{"formula": "hafnon (HfSiO4)", "case": "(Si_Hf–Vac_Hf) defect complex, charge 0, spin 1, about C1 symmetry, nucleus: O with 1 Si at 1.70 Å and 1 Hf at 2.37 Å, with the most spin", "xc": "DD-PBE0 on HSE06 geometries", "¹⁷O isotropic hyperfine coupling constant [MHz]": -20.7, "A_dip(¹⁷O) (A∥ = A_iso + 2A_dip) [MHz]": -65.9, "CQ(¹⁷O) [MHz]": -15.0, "Voronoi spin population of the atom [electrons]": 0.897}
{"formula": "monoclinic ZrO2", "sg": "P21/c", "case": "W_Zr, charge -1, spin 3/2, about C1 symmetry, nucleus: O with 2 Zr at 2.00 to 2.15 Å and 1 W at 2.03 Å, 2.03 Å from the atom with the most spin", "xc": "DD-PBE0 on HSE06 geometries", "¹⁷O isotropic hyperfine coupling constant [MHz]": 1.06, "A_dip(¹⁷O) (A∥ = A_iso + 2A_dip) [MHz]": 1.55, "CQ(¹⁷O) [MHz]": -1.36, "Voronoi spin population of the atom [electrons]": 0.104}
{"formula": "m-HfO2", "case": "(La_Hf–Cu_i) defect complex, charge -1, spin 1/2, about C1 symmetry, nucleus: O with 1 Cu at 1.94 Å, 2 Hf at 2.09 to 2.10 Å and 1 La at 2.42 Å, 1.94 Å from the atom with the most spin", "xc": "HSE06 hybrid DFT", "remark": "this charge is never the stable one", "¹⁷O isotropic hyperfine coupling constant [MHz]": -27.8, "A_dip(¹⁷O) (A∥ = A_iso + 2A_dip) [MHz]": -13.2, "CQ(¹⁷O) [MHz]": 3.09, "EFG asymmetry parameter η": 0.65, "Voronoi spin population of the atom [electrons]": 0.079, "s-orbital spin population in the atom's PAW sphere [electrons]": 0.003}
{"formula": "alpha-quartz SiO2", "sg": "P3221", "case": "(Al_Si–S_O) defect complex, charge +2, spin 1/2, about C1 symmetry, nucleus: O with 1 S at 1.58 Å and 1 Si at 1.74 Å, 1.58 Å from the atom with the most spin", "xc": "HSE06 hybrid DFT", "¹⁷O isotropic hyperfine coupling constant [MHz]": -20.8, "A_dip(¹⁷O) (A∥ = A_iso + 2A_dip) [MHz]": -30.2, "CQ(¹⁷O) [MHz]": -9.82, "EFG asymmetry parameter η": 0.17, "Voronoi spin population of the atom [electrons]": 0.165, "s-orbital spin population in the atom's PAW sphere [electrons]": 0.004}
{"formula": "alpha-Al2O3", "sg": "R-3c", "case": "La on Al's site next to Zr on Al's site, charge -1, spin 1, about C1 symmetry, nucleus: O with 3 Al at 1.82 to 2.02 Å and 1 La at 2.42 Å, 3.35 Å from the atom with the most spin", "xc": "HSE06 hybrid DFT", "¹⁷O isotropic hyperfine coupling constant [MHz]": -6.02, "A_dip(¹⁷O) (A∥ = A_iso + 2A_dip) [MHz]": -1.52, "CQ(¹⁷O) [MHz]": 3.31, "EFG asymmetry parameter η": 0.56, "Voronoi spin population of the atom [electrons]": 0.045, "s-orbital spin population in the atom's PAW sphere [electrons]": 0.001}
{"formula": "HfZrO4", "sg": "Pc", "case": "C on O's site next to Sr on Hf's site, polar orthorhombic phase, Hf and Zr in alternate (001) planes, charge -1, spin 1/2, on the O site with 2 Hf and 1 Zr at a mean 2.11 Å, about C1 symmetry, nucleus: O with 2 Hf at 2.16 to 2.46 Å and 2 Zr at 2.18 to 2.19 Å, 2.65 Å from the atom with the most spin", "xc": "HSE06 hybrid DFT", "¹⁷O isotropic hyperfine coupling constant [MHz]": -14.4, "A_dip(¹⁷O) (A∥ = A_iso + 2A_dip) [MHz]": -4.38, "CQ(¹⁷O) [MHz]": 1.22, "EFG asymmetry parameter η": 0.54, "Voronoi spin population of the atom [electrons]": 0.029, "s-orbital spin population in the atom's PAW sphere [electrons]": 0.002}
{"formula": "anatase TiO2", "sg": "I41/amd", "case": "(F_O–Y_Ti) defect complex, charge +1, spin 1/2, about C2v symmetry, nucleus: O with 2 Ti at 2.13 to 2.14 Å and 1 Y at 2.33 Å, with the most spin", "xc": "r2SCAN on HSE06 geometries", "remark": "a lower, rearranged state exists; in a test radical the isotropic part was over 25% off the all-electron value", "¹⁷O isotropic hyperfine coupling constant [MHz]": -98.4, "A_dip(¹⁷O) (A∥ = A_iso + 2A_dip) [MHz]": -124}
{"formula": "MgO", "case": "Cr_Mg, charge 0, spin 2, about D4h symmetry, nucleus: O with 1 Cr at 2.07 Å and 5 Mg at 2.12 to 2.13 Å, 2.07 Å from the atom with the most spin, mean of 2 alike", "xc": "PBEsol on HSE06 geometries", "¹⁷O isotropic hyperfine coupling constant [MHz]": 1.49, "A_dip(¹⁷O) (A∥ = A_iso + 2A_dip) [MHz]": 1.08, "CQ(¹⁷O) [MHz]": -1.50, "Voronoi spin population of the atom [electrons]": 0.040}
{"formula": "ZnO", "case": "(Al_Zn–Cu_Zn) defect complex, charge +1, spin 1/2, about Cs symmetry, nucleus: O with 1 Al at 1.77 Å, 2 Zn at 2.01 to 2.02 Å and 1 Cu at 2.18 Å, 2.18 Å from the atom with the most spin", "xc": "DD-PBE0 on HSE06 geometries", "¹⁷O isotropic hyperfine coupling constant [MHz]": 0.56, "A_dip(¹⁷O) (A∥ = A_iso + 2A_dip) [MHz]": -1.52, "CQ(¹⁷O) [MHz]": 0.97, "Voronoi spin population of the atom [electrons]": 0.004}
{"formula": "hexagonal La2O3", "sg": "P-3m1", "case": "Cr_La, charge +1, spin 1, about C3v symmetry, nucleus: O with 1 Cr at 1.77 Å and 3 La at 2.62 to 2.69 Å, 1.77 Å from the atom with the most spin, mean of 3 alike", "xc": "DD-PBE0 on HSE06 geometries", "¹⁷O isotropic hyperfine coupling constant [MHz]": 1.28, "A_dip(¹⁷O) (A∥ = A_iso + 2A_dip) [MHz]": -6.23, "CQ(¹⁷O) [MHz]": -2.47, "Voronoi spin population of the atom [electrons]": 0.016}
{"formula": "monoclinic Ga2O3", "case": "(Mg_Ga–Mg_Ga) defect complex, charge 0, spin 1, on the Ga site with 4 O at a mean 1.84 Å and the Ga site with 6 O at a mean 2.00 Å, about C1 symmetry, nucleus: O with 2 Ga at 1.90 to 2.05 Å and 1 Mg at 1.99 Å, 3.17 Å from the atom with the most spin", "xc": "r2SCAN on HSE06 geometries", "remark": "in a test radical the isotropic part was over 25% off the all-electron value", "¹⁷O isotropic hyperfine coupling constant [MHz]": -46.8, "A_dip(¹⁷O) (A∥ = A_iso + 2A_dip) [MHz]": -48.5}
{"formula": "bixbyite Y2O3", "case": "Zn_Y, charge +2, spin 3/2, on the Y site with 6 O at a mean 2.28 Å, about C3 symmetry, nucleus: O with 3 Y at 2.30 to 2.39 Å, with the most spin, mean of 3 alike", "xc": "DD-PBE0 on HSE06 geometries", "remark": "a lower, rearranged state exists; the ground state is unsure", "¹⁷O isotropic hyperfine coupling constant [MHz]": -13.5, "A_dip(¹⁷O) (A∥ = A_iso + 2A_dip) [MHz]": -41.1, "CQ(¹⁷O) [MHz]": -15.8, "Voronoi spin population of the atom [electrons]": 0.854}
{"formula": "antiferrodistortive SrTiO3", "case": "(Al_Ti–F_O) defect complex, charge +1, spin 1/2, on the O site with 4 Sr and 2 Ti at a mean 2.49 Å, about C1 symmetry, nucleus: O with 2 Ti at 1.94 to 1.99 Å and 3 Sr at 2.62 to 2.83 Å, 2.83 Å from the atom with the most spin", "xc": "r2SCAN on HSE06 geometries", "remark": "some of the distortion may be the host's own; in a test radical the isotropic part was over 25% off the all-electron value", "¹⁷O isotropic hyperfine coupling constant [MHz]": -8.39, "A_dip(¹⁷O) (A∥ = A_iso + 2A_dip) [MHz]": -7.17}